We ran GGA-PBEsol on GeSi5 (C222) (-1.5% biaxial strain in the (001) plane) and found that its V/N is 20.1 A^3/atom.